crystal; space group; case; functional; Voronoi atomic spin population ρ [electrons]; s-orbital spin population in the atom's PAW sphere [electrons]; Np↑ − Np↓ in the atom's PAW sphere [electrons]; d-projected spin magnetization within the atom's PAW sphere [electrons]
monoclinic HfO2; P21/c; complex formed by an Al-for-Hf substitution and a Nb-for-Hf substitution (AlHf–NbHf), charge -1, spin 1/2, about C1 symmetry, nucleus: Nb with 7 O at 2.02 to 2.25 Å, part of the defect and with the most spin; hybrid DFT (HSE06); 0.759; 0.005; 0.007; 0.742